Simulation summary

- wurtzite AlN in No. 186, Be<sub>Al</sub>-v<sub>N</sub> pair, charge +1, spin 1/2, about Cs symmetry, nucleus: N with 4 Al at 1.84 to 1.91 Å, 1.84 Å from the atom with the most spin, mean of 2 alike: r2SCAN on HSE06 geometries (remark: in a test radical the isotropic part was over 25% off the all-electron value) isotropic ¹⁴N hfcc 7.16 MHz, ¹⁴N dipolar HFCC A<sub>dip</sub> (A∥ = A<sub>iso</sub> + 2A_dip) 1.71 MHz
- wurtzite GaN in No. 186, Ca<sub>Ga</sub>-Mg<sub>Ga</sub> pair, charge 0, spin 1, about C1 symmetry, nucleus: N with 2 Ga at 1.93 Å, 1 Mg at 2.09 Å and 1 Ca at 2.23 Å, with the most spin: HSE06 hybrid DFT isotropic ¹⁴N hfcc 12.2 MHz, ¹⁴N dipolar HFCC A<sub>dip</sub> (A∥ = A<sub>iso</sub> + 2A_dip) 18.4 MHz, quadrupolar coupling constant C<sub>Q</sub> for nitrogen-14 4.85 MHz, asymmetry of the EFG tensor 0.47, net spin within the atom's Voronoi cell 0.796 electrons, s contribution to the site's PAW-sphere spin magnetisation 0.019 electrons
- BN in No. 216, Si<sub>B</sub>-v<sub>B</sub> pair, charge 0, spin 1, about Cs symmetry, nucleus: N with 3 B at 1.50 to 1.52 Å, 2.8 Å from the atom with the most spin, mean of 2 alike: HSE06 hybrid DFT isotropic ¹⁴N hfcc 23.5 MHz, ¹⁴N dipolar HFCC A<sub>dip</sub> (A∥ = A<sub>iso</sub> + 2A_dip) 12.3 MHz, quadrupolar coupling constant C<sub>Q</sub> for nitrogen-14 0.94 MHz, asymmetry of the EFG tensor 0.34, net spin within the atom's Voronoi cell 0.459 electrons, s contribution to the site's PAW-sphere spin magnetisation 0.022 electrons